Simulation summary

LiNCO (Pm) by evGW0@r²SCAN => onset of the high-absorption region (α ≥ 10/μm) 8.368 eV, R(589 nm) 6.506 %, refractive index at 589 nm 1.685, imaginary refractive index (589 nm) 0.000, refractive index at 193 nm 1.916, imaginary refractive index (193 nm) 0.000
AgPd4Sn (F-43m) by r²SCAN (remark: without LO-TO splitting) => highest phonon wavenumber at q = 0 (without LO–TO splitting) 308 cm-1
Si₇Ge₂Sn₅ (R3m), (101̄0) biaxial strain, ε = -0.8% by r²SCAN => mean atomic volume 25.2 Å3/atom
Ni₃Pt₃GeSi₂ (I4̄m2) by MACE-MPA-0 (machine-learned potential) => lowest zone-center optical phonon frequency (negative if imaginary) 58.57 cm-1